Formula, Space group, Case, Functional, Remark, Magnetic moment per atom [μB/atom]
MnS, P42/mnm, at 10 GPa, DFT (PBEsol), -, 0.00
MnFe5Tl4, P4/mmm, -, HISS, doubtful: it relaxed to a cell whose proportions differ from the given one's by over 8%, 1.98